Computed values

## protolytic ligand exchange Al(CH3CH(CH3)O)(CH3)2 + HBr → Al(CH3)2Br + CH3CH(CH3)OH in the gas phase
ωB97X-D3(BJ) results
interatomic distance R(Al-Br) of the newly created bond in the first product: 2.27 Å
Mayer bond order between the newly bonded Al and Br atoms in the first product: 1.12
Hirshfeld atomic charge of aluminum in product 1: 0.55 e
H–O internuclear separation for the new bond in the second-listed product: 0.96 Å
Mayer bond order of the second product's new hydrogen–oxygen bond: 0.98